Relaxed structures from a DFT study of these cases:
- an N vacancy with added Cl near the interface of pseudomorphic Al0.25Ga0.75N on GaN(0001)
- an N vacancy near the interface of pseudomorphic Al0.25Ga0.75N on GaN(0001)

They can include metastable forms and reference structures, such as a clean host or a free molecule. Learned potentials proposed many of the starting structures, and made any amorphous part.

A periodic cell (Al20ClGa140N159, charge +1, net moment 1 μB), relaxed in HSE06:
320
Lattice="12.7344 0 0 0 11.0283 0 0 0 25.7721" pbc="T T T"
N 3.184 1.84 0.666
N 6.367 1.84 0.706
N 9.548 1.838 0.662
N 12.732 1.842 0.71
N 1.589 4.595 0.714
N 4.776 4.594 0.71
N 7.956 4.596 0.706
N 11.144 4.594 0.71
N 0 7.353 0.666
N 3.182 7.355 0.711
N 6.367 7.354 0.662
N 9.548 7.356 0.706
N 1.593 10.108 0.705
N 4.774 10.108 0.706
N 7.96 10.109 0.708
N 11.138 10.108 0.706
Ga 1.595 0.921 1.319
Ga 4.773 0.921 1.322
Ga 7.963 0.921 1.325
Ga 11.133 0.921 1.322
Ga 3.183 3.671 1.328
Ga 6.369 3.675 1.335
Ga 9.547 3.67 1.321
Ga 12.733 3.677 1.341
Ga 1.586 6.437 1.328
Ga 4.782 6.438 1.32
Ga 7.953 6.437 1.325
Ga 11.143 6.438 1.32
Ga 3.183 9.194 1.335
Ga 6.367 9.185 1.325
Ga 9.549 9.191 1.338
Ga 12.732 9.188 1.321
N 1.592 0.917 3.277
N 4.777 0.918 3.279
N 7.96 0.919 3.284
N 11.134 0.918 3.279
N 3.182 3.675 3.295
N 6.37 3.674 3.287
N 9.546 3.672 3.279
N 12.733 3.677 3.303
N 1.589 6.435 3.295
N 4.781 6.438 3.277
N 7.956 6.434 3.283
N 11.138 6.438 3.277
N 3.184 9.196 3.288
N 6.367 9.188 3.284
N 9.548 9.19 3.292
N 12.732 9.194 3.28
Ga 3.185 1.827 3.901
Ga 6.368 1.837 3.912
Ga 9.547 1.838 3.916
Ga 12.731 1.825 3.897
Ga 1.591 4.596 3.915
Ga 4.785 4.601 3.898
Ga 7.959 4.597 3.912
Ga 11.129 4.601 3.898
Ga 3.193 7.359 3.898
Ga 6.37 7.354 3.917
Ga 9.546 7.353 3.914
Ga 12.723 7.36 3.902
Ga 1.59 10.108 3.911
Ga 4.779 10.11 3.912
Ga 7.957 10.111 3.915
Ga 11.138 10.11 3.912
N 3.187 1.818 5.86
N 6.368 1.839 5.874
N 9.547 1.839 5.875
N 12.728 1.817 5.859
N 1.591 4.596 5.918
N 4.793 4.604 5.859
N 7.958 4.598 5.873
N 11.122 4.604 5.859
N 3.199 7.366 5.86
N 6.368 7.353 5.877
N 9.547 7.352 5.875
N 12.716 7.367 5.861
N 1.59 10.109 5.874
N 4.78 10.109 5.874
N 7.957 10.11 5.875
N 11.135 10.109 5.874
Ga 3.233 3.648 6.434
Ga 12.682 3.647 6.433
Ga 1.591 6.492 6.434
Ga 1.59 0.915 6.5
Ga 4.785 0.912 6.502
Ga 7.957 0.916 6.506
Ga 11.13 0.912 6.502
Ga 6.376 3.674 6.502
Ga 9.539 3.675 6.502
Ga 4.78 6.437 6.501
Ga 7.958 6.434 6.506
Ga 11.134 6.437 6.501
Ga 3.188 9.202 6.503
Ga 6.37 9.189 6.506
Ga 9.545 9.188 6.506
Ga 12.727 9.203 6.503
N 3.216 3.657 8.419
N 12.699 3.657 8.421
N 1.591 6.474 8.42
N 1.591 0.925 8.469
N 4.78 0.918 8.466
N 7.958 0.916 8.468
N 11.136 0.918 8.466
N 6.368 3.675 8.468
N 9.547 3.675 8.465
N 4.771 6.432 8.471
N 7.958 6.434 8.468
N 11.144 6.432 8.47
N 3.183 9.197 8.47
N 6.369 9.186 8.467
N 9.547 9.186 8.47
N 12.733 9.198 8.468
Ga 1.59 4.596 8.585
Ga 3.19 1.825 9.087
Ga 6.372 1.836 9.101
Ga 9.544 1.837 9.098
Ga 12.726 1.824 9.088
Ga 4.786 4.598 9.089
Ga 7.959 4.6 9.093
Ga 11.126 4.599 9.088
Ga 3.192 7.363 9.089
Ga 6.37 7.353 9.103
Ga 9.546 7.352 9.105
Ga 12.724 7.365 9.087
Ga 1.589 10.113 9.103
Ga 4.785 10.108 9.093
Ga 7.957 10.108 9.104
Ga 11.133 10.108 9.093
Cl 1.595 4.6 11.024
N 3.204 1.8 11.059
N 6.372 1.839 11.068
N 9.542 1.842 11.062
N 12.711 1.796 11.064
N 4.808 4.602 11.063
N 7.959 4.611 11.056
N 11.1 4.603 11.063
N 6.365 7.347 11.063
N 9.55 7.344 11.069
N 3.206 7.386 11.064
N 12.708 7.39 11.059
N 1.587 10.118 11.072
N 4.802 10.104 11.057
N 7.955 10.107 11.067
N 11.117 10.104 11.057
Ga 1.593 0.917 11.73
Ga 4.817 0.877 11.715
Ga 7.959 0.91 11.712
Ga 11.094 0.878 11.714
Ga 6.418 3.675 11.702
Ga 9.496 3.672 11.714
Ga 4.788 6.442 11.729
Ga 7.956 6.441 11.714
Ga 11.131 6.443 11.729
Ga 3.212 9.245 11.703
Ga 6.38 9.177 11.714
Ga 9.534 9.179 11.702
Ga 12.702 9.243 11.715
Ga 3.515 3.482 11.849
Ga 12.401 3.485 11.835
Ga 1.588 6.824 11.849
N 6.368 3.678 13.65
N 9.548 9.189 13.65
N 1.622 0.939 13.684
N 4.747 0.936 13.674
N 7.989 0.937 13.673
N 11.11 0.935 13.674
N 3.205 3.629 13.713
N 9.549 3.643 13.674
N 12.715 3.665 13.686
N 7.928 6.449 13.675
N 1.561 6.477 13.713
N 4.805 6.451 13.683
N 11.173 6.451 13.684
N 3.186 9.194 13.651
N 6.368 9.154 13.674
N 12.73 9.159 13.675
Al 3.187 1.81 14.322
Ga 6.372 1.839 14.303
Al 9.545 1.838 14.288
Ga 12.731 1.81 14.337
Ga 1.589 4.595 14.297
Ga 4.806 4.61 14.338
Ga 7.957 4.598 14.309
Ga 11.117 4.61 14.337
Ga 3.212 7.373 14.338
Al 6.374 7.356 14.289
Ga 9.542 7.359 14.304
Al 12.708 7.369 14.321
Ga 1.593 10.104 14.307
Ga 4.783 10.107 14.308
Ga 7.96 10.109 14.3
Ga 11.13 10.107 14.308
N 3.183 1.833 16.195
N 9.55 1.84 16.177
N 1.56 4.578 16.239
N 6.366 7.352 16.178
N 12.728 7.355 16.195
N 6.366 1.875 16.253
N 12.733 1.869 16.27
N 4.808 4.58 16.271
N 7.927 4.578 16.256
N 11.168 4.581 16.269
N 3.186 7.39 16.27
N 9.548 7.388 16.254
N 1.621 10.091 16.256
N 4.745 10.092 16.256
N 7.988 10.093 16.251
N 11.11 10.092 16.256
Ga 1.598 0.918 16.879
Ga 4.774 0.921 16.872
Ga 7.965 0.923 16.862
Ga 11.127 0.922 16.872
Ga 3.183 3.667 16.869
Al 6.371 3.674 16.868
Ga 9.544 3.665 16.872
Al 12.732 3.676 16.864
Ga 1.582 6.439 16.869
Ga 4.789 6.442 16.879
Ga 7.95 6.439 16.866
Ga 11.142 6.442 16.878
Al 3.184 9.196 16.869
Ga 6.369 9.182 16.864
Al 9.547 9.191 16.86
Ga 12.731 9.188 16.873
N 0.001 3.678 18.747
N 9.55 9.191 18.746
N 1.623 0.937 18.822
N 4.744 0.938 18.819
N 7.991 0.938 18.813
N 11.108 0.938 18.819
N 3.181 3.64 18.816
N 9.549 3.638 18.819
N 6.367 3.676 18.75
N 1.558 6.451 18.816
N 4.808 6.453 18.822
N 7.925 6.452 18.816
N 11.173 6.453 18.822
N -0.001 9.155 18.82
N 3.182 9.192 18.752
N 6.366 9.153 18.814
Al 3.184 1.839 19.423
Ga 6.368 1.846 19.425
Al 9.548 1.838 19.423
Ga 12.732 1.847 19.425
Ga 1.584 4.592 19.427
Ga 4.782 4.591 19.425
Ga 7.951 4.593 19.425
Ga 11.148 4.591 19.425
Al -0.001 7.353 19.423
Ga 3.183 7.361 19.425
Al 6.368 7.354 19.424
Ga 9.548 7.362 19.425
Ga 1.597 10.105 19.429
Ga 4.769 10.105 19.425
Ga 7.965 10.106 19.421
Ga 11.133 10.105 19.425
N 3.183 1.84 21.307
N 9.55 1.839 21.306
N 0 7.352 21.307
N 6.366 7.353 21.307
N -0.001 1.877 21.376
N 6.367 1.876 21.376
N 1.558 4.577 21.377
N 4.806 4.577 21.376
N 7.926 4.577 21.376
N 11.174 4.577 21.376
N 3.182 7.39 21.376
N 9.55 7.39 21.376
N 1.623 10.091 21.379
N 4.742 10.091 21.376
N 7.99 10.091 21.373
N 11.109 10.091 21.376
Ga 1.598 0.925 21.979
Ga 4.767 0.924 21.978
Ga 7.966 0.923 21.977
Ga 11.134 0.924 21.978
Ga 3.183 3.668 21.98
Al 6.366 3.676 21.979
Ga 9.55 3.668 21.978
Al 12.733 3.677 21.981
Ga 1.583 6.438 21.98
Ga 4.782 6.438 21.979
Ga 7.95 6.438 21.978
Ga 11.149 6.438 21.978
Al 3.183 9.191 21.98
Ga 6.367 9.182 21.977
Al 9.549 9.191 21.978
Ga 12.732 9.182 21.979
N 1.625 0.94 23.932
N 4.74 0.94 23.93
N 7.992 0.939 23.929
N 11.107 0.94 23.93
N 3.182 3.638 23.933
N 9.55 3.637 23.93
N -0.001 3.677 23.87
N 6.366 3.677 23.868
N 1.556 6.453 23.933
N 4.808 6.453 23.932
N 7.924 6.454 23.929
N 11.176 6.453 23.932
N 3.183 9.19 23.869
N 6.367 9.152 23.929
N 9.549 9.191 23.867
N 12.733 9.151 23.931
Al 3.183 1.839 24.539
Ga 6.367 1.843 24.527
Al 9.549 1.838 24.537
Ga 12.733 1.844 24.529
Ga 1.586 4.593 24.532
Ga 4.779 4.593 24.529
Ga 7.954 4.594 24.527
Ga 11.146 4.593 24.529
Al -0.001 7.353 24.539
Ga 3.182 7.358 24.53
Al 6.367 7.353 24.537
Ga 9.549 7.359 24.527
Ga 1.595 10.107 24.526
Ga 4.771 10.107 24.527
Ga 7.962 10.107 24.529
Ga 11.136 10.107 24.527

A periodic cell (Al20ClGa140N159, charge +2), relaxed in r2SCAN:
320
Lattice="12.7344 0 0 0 11.0283 0 0 0 25.7721" pbc="T T T"
N 3.184 1.84 0.672
N 6.367 1.84 0.712
N 9.548 1.838 0.667
N 12.732 1.842 0.717
N 1.589 4.595 0.721
N 4.775 4.594 0.717
N 7.956 4.596 0.712
N 11.144 4.594 0.717
N 0 7.353 0.672
N 3.181 7.355 0.718
N 6.367 7.354 0.667
N 9.548 7.355 0.712
N 1.592 10.109 0.711
N 4.774 10.108 0.713
N 7.959 10.109 0.714
N 11.139 10.108 0.712
Ga 1.596 0.921 1.324
Ga 4.772 0.921 1.327
Ga 7.963 0.921 1.33
Ga 11.133 0.921 1.327
Ga 3.183 3.671 1.333
Ga 6.369 3.675 1.338
Ga 9.547 3.669 1.326
Ga 12.733 3.677 1.345
Ga 1.586 6.437 1.334
Ga 4.782 6.438 1.325
Ga 7.953 6.437 1.329
Ga 11.143 6.438 1.325
Ga 3.183 9.194 1.338
Ga 6.367 9.185 1.33
Ga 9.548 9.191 1.342
Ga 12.732 9.188 1.327
N 1.592 0.917 3.284
N 4.777 0.918 3.287
N 7.959 0.92 3.29
N 11.134 0.918 3.287
N 3.182 3.675 3.303
N 6.37 3.674 3.294
N 9.546 3.672 3.286
N 12.733 3.677 3.311
N 1.589 6.435 3.304
N 4.781 6.438 3.285
N 7.956 6.434 3.29
N 11.138 6.438 3.285
N 3.184 9.196 3.295
N 6.367 9.188 3.291
N 9.548 9.19 3.298
N 12.732 9.194 3.287
Ga 3.185 1.826 3.904
Ga 6.369 1.837 3.915
Ga 9.547 1.838 3.918
Ga 12.731 1.825 3.901
Ga 1.591 4.596 3.919
Ga 4.785 4.601 3.901
Ga 7.959 4.597 3.914
Ga 11.129 4.601 3.901
Ga 3.193 7.359 3.901
Ga 6.37 7.354 3.92
Ga 9.546 7.353 3.916
Ga 12.722 7.36 3.905
Ga 1.59 10.108 3.914
Ga 4.779 10.11 3.915
Ga 7.957 10.111 3.918
Ga 11.138 10.11 3.915
N 3.187 1.817 5.867
N 6.368 1.839 5.879
N 9.547 1.839 5.881
N 12.729 1.816 5.865
N 1.591 4.596 5.928
N 4.793 4.604 5.865
N 7.958 4.598 5.879
N 11.121 4.604 5.865
N 3.199 7.367 5.866
N 6.368 7.352 5.883
N 9.547 7.352 5.881
N 12.716 7.367 5.867
N 1.59 10.109 5.881
N 4.78 10.109 5.88
N 7.957 10.11 5.88
N 11.136 10.109 5.88
Ga 3.234 3.647 6.435
Ga 12.681 3.647 6.434
Ga 1.591 6.494 6.435
Ga 1.59 0.915 6.501
Ga 4.786 0.912 6.503
Ga 7.957 0.916 6.507
Ga 11.13 0.912 6.503
Ga 6.376 3.674 6.502
Ga 9.539 3.674 6.503
Ga 4.78 6.437 6.502
Ga 7.958 6.434 6.507
Ga 11.134 6.437 6.502
Ga 3.188 9.202 6.504
Ga 6.371 9.189 6.507
Ga 9.544 9.188 6.506
Ga 12.727 9.203 6.504
N 3.216 3.657 8.423
N 12.698 3.656 8.425
N 1.59 6.475 8.423
N 1.59 0.925 8.474
N 4.779 0.919 8.468
N 7.957 0.916 8.471
N 11.136 0.919 8.468
N 6.367 3.675 8.47
N 9.547 3.675 8.468
N 4.77 6.432 8.474
N 7.958 6.434 8.47
N 11.145 6.432 8.474
N 3.182 9.197 8.473
N 6.368 9.187 8.469
N 9.547 9.186 8.471
N 12.733 9.198 8.471
Ga 1.59 4.596 8.582
Ga 3.19 1.826 9.086
Ga 6.372 1.836 9.1
Ga 9.543 1.837 9.098
Ga 12.725 1.824 9.088
Ga 4.787 4.598 9.088
Ga 7.959 4.6 9.091
Ga 11.126 4.599 9.088
Ga 3.192 7.364 9.088
Ga 6.37 7.354 9.102
Ga 9.545 7.352 9.104
Ga 12.723 7.365 9.087
Ga 1.589 10.112 9.103
Ga 4.786 10.108 9.092
Ga 7.957 10.108 9.103
Ga 11.132 10.108 9.092
Cl 1.595 4.599 11.018
N 3.204 1.8 11.057
N 6.372 1.84 11.066
N 9.543 1.843 11.061
N 12.711 1.796 11.062
N 4.809 4.601 11.061
N 7.96 4.612 11.053
N 11.101 4.602 11.06
N 6.365 7.346 11.061
N 9.551 7.343 11.066
N 3.205 7.387 11.062
N 12.71 7.39 11.056
N 1.588 10.119 11.07
N 4.802 10.104 11.054
N 7.955 10.107 11.064
N 11.118 10.104 11.053
Ga 1.593 0.917 11.73
Ga 4.819 0.876 11.714
Ga 7.959 0.909 11.712
Ga 11.094 0.876 11.713
Ga 6.42 3.675 11.701
Ga 9.495 3.673 11.713
Ga 4.788 6.442 11.727
Ga 7.957 6.44 11.713
Ga 11.131 6.442 11.729
Ga 3.213 9.246 11.701
Ga 6.38 9.177 11.713
Ga 9.535 9.178 11.701
Ga 12.702 9.244 11.714
Ga 3.511 3.485 11.843
Ga 12.406 3.487 11.83
Ga 1.589 6.817 11.843
N 6.367 3.677 13.644
N 3.185 9.194 13.645
N 9.548 9.189 13.644
N 1.622 0.94 13.678
N 4.745 0.936 13.668
N 7.989 0.937 13.667
N 11.109 0.936 13.668
N 3.204 3.628 13.705
N 9.549 3.642 13.668
N 12.714 3.665 13.68
N 7.927 6.45 13.669
N 1.56 6.478 13.705
N 4.804 6.451 13.677
N 11.174 6.452 13.677
N 6.367 9.154 13.668
N 12.73 9.158 13.668
Al 3.186 1.81 14.32
Ga 6.372 1.837 14.303
Al 9.545 1.837 14.287
Ga 12.73 1.808 14.336
Ga 1.59 4.596 14.293
Ga 4.805 4.611 14.337
Ga 7.957 4.599 14.307
Ga 11.114 4.611 14.335
Ga 3.212 7.372 14.336
Al 6.374 7.357 14.288
Ga 9.541 7.358 14.303
Al 12.708 7.369 14.319
Ga 1.591 10.105 14.307
Ga 4.784 10.108 14.307
Ga 7.958 10.11 14.299
Ga 11.13 10.107 14.307
N 3.183 1.833 16.19
N 9.55 1.84 16.172
N 6.366 1.875 16.247
N 1.559 4.578 16.23
N 7.926 4.577 16.25
N 6.366 7.352 16.173
N 9.549 7.388 16.248
N 12.729 7.355 16.189
N 1.622 10.09 16.25
N 4.744 10.092 16.25
N 7.989 10.092 16.245
N 11.11 10.092 16.25
N -0.001 1.87 16.263
N 4.808 4.58 16.264
N 11.169 4.58 16.263
N 3.186 7.391 16.264
Ga 1.597 0.917 16.88
Ga 4.774 0.921 16.873
Ga 7.965 0.922 16.864
Ga 11.128 0.921 16.873
Ga 3.183 3.668 16.87
Al 6.37 3.673 16.867
Ga 9.544 3.665 16.873
Al 12.732 3.677 16.863
Ga 1.583 6.438 16.87
Ga 4.788 6.442 16.88
Ga 7.951 6.438 16.867
Ga 11.141 6.442 16.879
Al 3.184 9.196 16.869
Ga 6.369 9.183 16.866
Al 9.547 9.191 16.86
Ga 12.731 9.189 16.875
N 0.001 3.678 18.743
N 6.367 3.676 18.747
N 3.182 9.192 18.748
N 9.55 9.191 18.743
N 1.623 0.938 18.82
N 4.743 0.938 18.816
N 7.991 0.939 18.811
N 11.107 0.939 18.816
N 3.181 3.639 18.812
N 9.549 3.638 18.816
N 1.558 6.451 18.812
N 4.808 6.453 18.82
N 7.925 6.452 18.813
N 11.173 6.453 18.819
N -0.001 9.154 18.817
N 6.366 9.152 18.812
Al 3.184 1.839 19.425
Ga 6.368 1.845 19.428
Al 9.548 1.838 19.425
Ga 12.732 1.846 19.428
Ga 1.585 4.592 19.43
Ga 4.781 4.591 19.428
Ga 7.952 4.593 19.428
Ga 11.147 4.592 19.427
Al -0.001 7.353 19.425
Ga 3.182 7.36 19.428
Al 6.368 7.354 19.426
Ga 9.548 7.361 19.428
Ga 1.597 10.106 19.433
Ga 4.77 10.106 19.428
Ga 7.964 10.107 19.424
Ga 11.134 10.106 19.428
N 3.183 1.84 21.307
N 9.55 1.838 21.307
N 0 7.352 21.307
N 6.366 7.353 21.307
N -0.001 1.877 21.377
N 6.367 1.876 21.377
N 1.558 4.577 21.378
N 4.806 4.576 21.377
N 7.925 4.577 21.377
N 11.175 4.576 21.376
N 3.182 7.39 21.377
N 9.55 7.391 21.377
N 1.623 10.091 21.38
N 4.742 10.091 21.377
N 7.991 10.091 21.374
N 11.108 10.091 21.377
Ga 1.597 0.925 21.983
Ga 4.768 0.923 21.982
Ga 7.965 0.923 21.982
Ga 11.135 0.923 21.982
Ga 3.182 3.669 21.984
Al 6.366 3.676 21.983
Ga 9.55 3.669 21.982
Al 12.733 3.677 21.984
Ga 1.584 6.437 21.985
Ga 4.781 6.438 21.983
Ga 7.951 6.438 21.982
Ga 11.148 6.438 21.983
Al 3.183 9.19 21.983
Ga 6.367 9.184 21.982
Al 9.549 9.191 21.982
Ga 12.732 9.182 21.983
N 1.625 0.941 23.936
N 4.739 0.94 23.935
N 7.993 0.939 23.933
N 11.107 0.94 23.935
N 3.182 3.637 23.937
N 9.55 3.637 23.935
N -0.001 3.677 23.874
N 6.365 3.677 23.872
N 1.556 6.453 23.937
N 4.809 6.454 23.936
N 7.923 6.454 23.933
N 11.176 6.454 23.936
N 12.733 9.15 23.935
N 3.183 9.19 23.872
N 6.366 9.151 23.933
N 9.549 9.191 23.871
Al 3.183 1.839 24.544
Ga 6.367 1.843 24.532
Al 9.549 1.838 24.541
Ga 12.733 1.843 24.534
Ga 1.587 4.593 24.537
Ga 4.778 4.593 24.534
Ga 7.954 4.594 24.531
Ga 11.145 4.593 24.534
Al -0.001 7.353 24.544
Ga 3.182 7.357 24.535
Al 6.367 7.353 24.541
Ga 9.549 7.358 24.532
Ga 1.594 10.107 24.531
Ga 4.771 10.107 24.532
Ga 7.962 10.108 24.533
Ga 11.137 10.107 24.532
